First-principles data

PBEsol gives Ag4SbBi [F-43m] a bulk modulus of 93 GPa.